Calculated properties

* lead indium gallium oxide (Pb2In3GaO8) (R-3m): HSE06 energy of mixing from PbIn2O4 and PbGa2O4 in the Fd-3m structure -12.45 meV/atom